Compound & Symmetry & Theory & Density of states at the Fermi level with spin-orbit coupling [per eV per atom] & Binding energy per atom relative to free atoms (SOC included) [eV/atom] \\
\hline
Hf$_{3}$Zr$_{2}$Si$_{4}$ & P2$_{1}$/c & DFT-r2SCAN & 0.49 & 6.23 \\